First-principles data

Formula, Space group, System, Functional, Result
wurtzite AlN, "P63mc, no. 186", "vanadium substitutional on Al, μ_tot(q = 0) = 2 μB, μ_tot(q = -1) = 3 μB", HSE06, mass-weighted displacement ΔQ between the charge states (0/-1) 0.89 amu^½ Å; largest displacement of an atom between the charge states (0/-1) 0.10 Å
monoclinic HfO2, P21/c, "Al on Hf's site next to a vacancy of O, on the O site with 3 Hf neighbours at a mean 2.08 Å, net spin 0 μB at charge +1 and 1 μB at charge 0", DD-r2SCAN, mass-weighted displacement ΔQ between the charge states (+1/0) 3.39 amu^½ Å; largest displacement of an atom between the charge states (+1/0) 0.18 Å